Computed values

PBEsol on r2SCAN geometries run on substitutional Mg on the Nb site in amorphous Ni60Nb40, site average (remark: not checked against measurements; a learned potential made the glass; only 2 sites gave a value; sites were chosen for an easy hop of the host's atom) finished: binding energy to a neighbouring Nb vacancy (positive if they attract) = 0.01 eV, barrier to hop into a neighbouring Nb vacancy = 0.36 eV
RPBE on r2SCAN geometries run on substitutional Y on the Nb site in amorphous Ni60Nb40, site average (remark: not checked against measurements; a learned potential made the glass; only 1 site gave a value; sites were chosen for an easy hop of the host's atom) finished: binding energy to a neighbouring Nb vacancy (positive if they attract) = 0.22 eV, barrier to hop into a neighbouring Nb vacancy = 0.16 eV
PBEsol on r2SCAN geometries run on Zn on Nb's site in amorphous NbN, mean over sites (remark: not checked against measurements; a learned potential made the glass; only 1 site gave a value; sites were chosen for an easy hop of the host's atom) finished: binding energy to a neighbouring Nb vacancy (positive if they attract) = 0.04 eV, barrier to hop into a neighbouring Nb vacancy = 0.12 eV, activation energy of the vacancy hop relative to Nb's own (barrier difference less binding) = -2.02 eV